First-principles data

Formula  Space group  Case  measured  Functional  Calculated band gap [eV]
In2AlN3  Cmc21  -2.4% biaxial strain in the (100) plane, other dimensions held  -  DFT-HSE06  2.17
ZrTiGeSi₃  C2, no. 5  ε_biax = +2% in the (001) plane, all other strains zero  -  DFT-PBEsol  0.00
MgZnO2  P3m1  -2% uniaxial strain along [0001]  Mg0.5Zn0.5O (alloy): band gap = 4.5 eV (film)  PBE+D3(BJ)  1.84
beta-LiRhO₂  -  -  -  DFT-PBEsol  1.24